Computed values

According to DFT (r2SCAN), tetragonal SrPt₂Zn₄(100) (P4₂/mnm, no. 136) (t_film = 11.5 Å) has a surface energy of 1.32 J/m2.
At the DFT (PBEsol) level, the (0001) surface of Ti6Bi2N (P-3m1) (14.4 Å film) shows a density of states within about 0.2 eV of the Fermi level of 1.236 states/eV per atom.
At the DFT (r2SCAN) level, an Al atom occupying a Ni lattice site in hexagonal LaNi₂Ag₃ (P6/mmm, no. 191) (site fraction 1/12) shows a density of states within about 0.4 eV of the Fermi level of 0.555 states/eV per atom.
At the DFT (r2SCAN) level, a neutral P-on-Ga antisite (next to 2 As and 2 Sb) in monoclinic Ga₆PAs₂Sb₃ (Cm, no. 8) (calculated in a cell of 36 atoms) shows a mean outward shift of the defect site's first shell of neighbours of 0.047 Å and a largest shift of a host atom of 0.194 Å.
At the DFT-LDA level, rhombohedral Al₂B₃P₄As (R3m, no. 160) (remark: doubtful: it includes the strain energy of another functional's geometry) shows an energy of formation of -0.20 eV/atom.
According to hybrid DFT (HSE06), orthorhombic ordered GaP₀.₇₅As₀.₂₅ (P222₁, no. 17) has a theoretical widest gap near the Fermi level of 2.104 eV and a theoretical gap between filled and empty levels of 2.104 eV. Measurements on GaP0.75As0.25 (alloy, F-43m) find a band gap of 2.12 eV (300 K, indirect, single-crystal epitaxial film, optical measurement).
According to DFT (PBEsol), LTO La₂NiO₄ has a net moment of 0.08 μB/atom.
According to DFT (r2SCAN), orthorhombic Pd₄Ag₃ (Immm, no. 71) has a density of states within about 0.4 eV of the Fermi level of 0.780 states/eV per atom, a shear modulus (Hill average) of 47.48 GPa, a Young's modulus (Hill average) of 128.5 GPa, a Poisson's ratio (Hill average) of 0.353, a longitudinal speed of sound in a polycrystal of 4.315 km/s and a transverse speed of sound in a polycrystal of 2.057 km/s.
At the DFT (r2SCAN) level, tetragonal Ir₄CuGa₃(100) (I4/mmm, no. 139) (t_film = 4.2 Å) shows a mean distance to the nearest neighbour of 2.590 Å, a distance between the film's outermost nuclei of 2.486 Å and a shortest distance between two atoms of 2.576 Å.
At the DFT-LDA level, a Zn atom occupying an Al lattice site in tetragonal IrAl₂O₆ (P4₂/mnm, no. 136) (site fraction 1/8) shows a density of states within about 0.4 eV of the Fermi level of 0.444 states/eV per atom.
At the r²SCAN+D3(BJ) level, Ti3Ir2Si3 (Cmcm) shows a density of states within about 0.4 eV of the Fermi level of 0.595 states/eV per atom.
At the BEEF-vdW level, a neutral Mg interstitial in rhombohedral MgAg₃Ga₃ (R3̄, no. 148) (28-atom supercell, referenced to the pure elements) (remark: doubtful: it includes the strain energy of another functional's geometry) shows a defect formation energy of -0.77 eV.
According to optB88-vdW, a (0001)-oriented film of Mg₄IrCu₂ (approximately 14 Å thick, indexed in the ordered unit cell, with Cd on the outermost Mg sites) has a work function of 4.11 eV.
At the MACE-MPA-0 (machine-learned potential) level, hexagonal Mn₃Ga (P6₃/mmc, no. 194) (remark: not the ground state) shows a volume of 12.5 Å³/atom.
According to hybrid DFT (HSE06), Sn substituting for Ge in CuGePS (R3m) (1 in 13) has a density of states within about 0.4 eV of the Fermi level of 0.013 states/eV per atom.
At the DFT (r2SCAN) level, cubic HfNiGe(110) (F4̄3m, no. 216) (t_film = 12.3 Å) shows a surface energy of 2.39 J/m2.
According to DFT-LDA, tetragonal MnPt₇Si₂(100) (I4/mmm, no. 139) (t_film = 5.9 Å) (remark: not the ground state) has a net moment of 0.45 μB/atom.
According to DFT (PBEsol), monoclinic Ag₂CuPSe₄ (C2, no. 5) has a theoretical band gap of 0.17 eV.
At the DFT-LDA level, a N atom occupying an O lattice site in rhombohedral KRhO₂ (R3̄m, no. 166) (25% N substitution) (remark: doubtful) shows a net spin moment of the cell of 0.265 μB and a largest spin moment on one atom of 0.134 μB.
According to MS2, a (11-20) film of LiBr (about 8 Å thick, with I for the outermost Br) has an electron affinity of 1.73 eV.
According to DFT (r2SCAN), a neutral Sn interstitial in AuSn5Sb4 (I4/mmm) (30-atom cell) has a density of states within about 0.4 eV of the Fermi level of 0.456 states/eV per atom.
At the DFT (r2SCAN) level, monoclinic TlNi₃O₆(010) (C2/m, no. 12) (t_film = 8.4 Å) shows a surface energy of 1.02 J/m2.
According to hybrid DFT (HSE06), tetragonal Ti₃Cu₂Ga(110) (P4/mmm, no. 123) (t_film = 3.9 Å) has a work function of 3.88 eV.
At the hybrid DFT (HSE06) level, a (010)-oriented film of SrLa₅Ag₆ (roughly 8 Å in thickness, corresponding to a {110} face of the cubic parent) (remark: doubtful) shows a density of states within about 0.2 eV of the Fermi level of 0.813 states/eV per atom.
According to HISS, the (311) surface plane of cubic cuprous oxide (Cu₂O) (Pn3̄m, no. 224) (t_film = 5.1 Å) (remark: doubtful: it includes the strain energy of another functional's geometry) has a surface energy of 0.81 J/m2.
At the DFT (PBEsol) level, a neutral W-on-Mo antisite in orthorhombic WMoRu₅Co (Amm2, no. 38) (calculated in a cell of 32 atoms) shows a density of states within about 0.4 eV of the Fermi level of 0.906 states/eV per atom.
At the DFT (r2SCAN) level, orthorhombic potassium silver carbonate (KAgCO₃) (Pcca, no. 54) shows an energy of formation of -1.45 eV/atom.
According to DFT (r2SCAN), monoclinic BaIn₄Sb₂(010) (C2/m, no. 12) (t_film = 7.6 Å) has a density of states within about 0.2 eV of the Fermi level of 0.344 states/eV per atom.
At the DFT (PBEsol) level, tetragonal Li₂MnSnSe₄ (I4̄, no. 82) shows a largest spin moment on one atom of 4.134 μB.
According to PET-OMat-S (machine-learned potential), orthorhombic ordered AlP₀.₄Sb₀.₆ (Imm2, no. 44) has a transverse speed of sound in a polycrystal of 3.079 km/s and an elastic Debye temperature of 343.8 K.
According to r²SCAN+D3(BJ), orthorhombic ordered Cd₀.₂Zn₀.₈S(100) (Imm2, no. 44) (t_film = 3.8 Å) has a surface energy of 0.56 J/m2.
At the hybrid DFT (HSE06) level, K substituting for Ra in Ra2ZrSnO6 (Fm-3m) (1 in 8) (remark: doubtful) shows a net spin moment of the cell of 1 μB.